Computed values

With r²SCAN, we obtain for a complex of the Si vacancy and B incorporated on the Si sublattice (V_{Si}–B_{Si}) in 3C-SiC (space group No. 216) (most favourable atomic arrangement for each defect charge) (remark: the spin is unsure; the pair may not be bound; not checked against measurements) a lowest principal value of the elastic dipole (positive if it expands the crystal) (charge -2, Fermi level at the valence band top) of -7.3 eV, a middle principal value of the elastic dipole (positive if it expands the crystal) (charge -2, Fermi level at the valence band top) of -5.4 eV and a highest principal value of the elastic dipole (positive if it expands the crystal) (charge -2, Fermi level at the valence band top) of -1.5 eV.
Calculations on Ga on Al's site next to Si on Al's site in α-Al2O3 (space group R-3c) (in its lowest form at each charge) with DD-r2SCAN (remark: not checked against measurements) yield a lowest principal value of the elastic dipole (positive if it expands the crystal) (charge +1, Fermi level at the valence band top) of -3.0 eV, a middle principal value of the elastic dipole (positive if it expands the crystal) (charge +1, Fermi level at the valence band top) of -2.3 eV and a highest principal value of the elastic dipole (positive if it expands the crystal) (charge +1, Fermi level at the valence band top) of 5.4 eV.